Calculated properties

## orthorhombic C₃H₅CdNO₂S (space group P2₁2₁2₁)
r²SCAN+rVV10 and r²SCAN results
Frohlich constant for electrons: 4.42
stabilisation energy of the electron polaron: 127 meV
hole Fröhlich coupling constant: 4.62
polaronic binding energy of a hole: 132 meV
effective LO phonon energy ħω_LO: 26 meV

## dirubidium tungstate (Rb$_{2}$WO$_{4}$) (space group C2/m)
r2SCAN meta-GGA results
Frohlich constant for electrons: 4.29
stabilisation energy of the electron polaron: 116 meV
polaron effective mass m*$_{p}$ (electron): 1.6 mₑ
hole Fröhlich coupling constant: 11.9
effective LO phonon energy ħω_LO: 25 meV

## Sn$_{2}$Ca$_{3}$O$_{7}$ (space group Cmc2$_{1}$)
r2SCAN meta-GGA results
Frohlich constant for electrons: 1.91
stabilisation energy of the electron polaron: 128 meV
polaron effective mass m*$_{p}$ (electron): 0.65 mₑ
effective LO phonon energy ħω_LO: 65 meV

## Cd2TeSe (space group R3m)
r²SCAN+rVV10 and r²SCAN results
Frohlich constant for electrons: 0.316
stabilisation energy of the electron polaron: 7.2 meV
polaron effective mass m*$_{p}$ (electron): 0.093 mₑ
hole Fröhlich coupling constant: 0.762
polaronic binding energy of a hole: 17 meV
hole effective mass including the polaron correction: 0.61 mₑ

## SnSc$_{2}$MgO$_{6}$ (space group R3)
r2SCAN meta-GGA results
Frohlich constant for electrons: 1.78
stabilisation energy of the electron polaron: 150 meV
polaron effective mass m*$_{p}$ (electron): 0.83 mₑ
effective LO phonon energy ħω_LO: 83 meV

## Al$_{2}$CaSe$_{4}$ (space group Cccm)
r²SCAN+rVV10 and r²SCAN results
Frohlich constant for electrons: 1.48
stabilisation energy of the electron polaron: 45 meV
polaron effective mass m*$_{p}$ (electron): 0.63 mₑ
effective LO phonon energy ħω_LO: 30 meV

## PbF4 (space group I4/mmm)
r²SCAN+rVV10 and r²SCAN results
Frohlich constant for electrons: 4.09
stabilisation energy of the electron polaron: 153 meV
polaron effective mass m*$_{p}$ (electron): 1.7 mₑ
hole Fröhlich coupling constant: 11.1
effective LO phonon energy ħω_LO: 35 meV

## demicheleite-(Br) (bismuth thiobromide) (space group Pnma)
r²SCAN+rVV10 and r²SCAN results
Frohlich constant for electrons: 1.89
stabilisation energy of the electron polaron: 35 meV
polaron effective mass m*$_{p}$ (electron): 0.63 mₑ
hole Fröhlich coupling constant: 2.58
polaronic binding energy of a hole: 49 meV
hole effective mass including the polaron correction: 1.5 mₑ